With r²SCAN, we obtain for monoclinic Ag4Fe2InAlO8 in C2/m a formation energy of -1.4 eV/atom.
Calculations on trigonal ScSb3Te6 in P-3m1 with r2SCAN+rVV10 yield a formation energy of -0.4 eV/atom.
Calculations on tetragonal Ba5CAs2 in I4_1/a with r²SCAN yield a formation energy of -0.8 eV/atom.
With r2SCAN+rVV10, we obtain for PtIn2GeS5 in P4/mmm a formation energy of -0.4 eV/atom.
Calculations on hexagonal GdBiO3 in P6_3/mmc with r²SCAN yield a formation energy of -2.3 eV/atom.
With r2SCAN+rVV10, we obtain for triclinic PtMoO5 in P-1 a formation energy of -1.5 eV/atom.
With r2SCAN+D4, we obtain for tetragonal TeO2 (tellurium dioxide) in P4_32_12 a formation energy of -1.1 eV/atom. In experiments on it, the formation enthalpy is -77.58 kcal/mol (291 K).
Calculations on orthorhombic Y2Co2Se5 in Immm with r2SCAN+rVV10 yield a formation energy of -1.3 eV/atom.
With r2SCAN+rVV10, we obtain for monoclinic Rh2Si2Se in P2_1 a formation energy of -0.7 eV/atom.
With r²SCAN, we obtain for trigonal Y9Si46 in P321 (non-spin-polarized) a formation energy of -0.3 eV/atom.
Calculations on BaZnPtTe3 in Pnma with r²SCAN yield a formation energy of -0.9 eV/atom.
Calculations on cubic BaSrHfTiO6 in F-43m with r²SCAN yield a formation energy of -3.5 eV/atom.
Calculations on C15 TiCo2 with r²SCAN yield a formation energy of -0.2 eV/atom.
With r²SCAN, we obtain for orthorhombic CaCdSe2 in Pmn2_1 a formation energy of -1.5 eV/atom.
With r2SCAN+rVV10, we obtain for monoclinic TiV2S7 in P2_1/m a formation energy of -1.1 eV/atom.
Calculations on rhombohedral Nb4P3N in R-3m with r2SCAN+rVV10 yield a formation energy of -1.0 eV/atom.